Computed values

1. α-quartz SiO<sub>2</sub>(0001) slab at a geminal hydroxyl coverage of 9.7 OH/nm², etch step (*O)2SiF2 + H2O(g) + H2O(g) → (*O)SiF2(OH) + *OH + H2O(g) (H2O breaking the Si-O back bond, with a second H2O as the proton's relay), 1.44 nm² cell: r2SCAN+rVV10 (remark: this method missed its lab check on barriers) E<sub>act</sub> (adsorbed reactants → TS) 1.34 eV, transition-state energy relative to the separated reactants 0.06 eV, E(TS) − E(adsorbed products) 0.79 eV
2. Si(100)-(2×1)-H with singly H-terminated dimer atoms, reaction Si-H* + GaMe3 → Si-GaMe2* + CH4 (ligand exchange on a hydrogen-ended surface), 1.18 nm² cell: RPBE//r2SCAN+rVV10 (remark: not checked against measurements) barrier height referenced to the adsorbed state 1.17 eV, transition-state energy relative to the separated reactants 1.45 eV, reverse activation barrier measured from the adsorbed final state 1.85 eV, maximum uphill energy along the full pathway through desorption, from any state to any later one 1.45 eV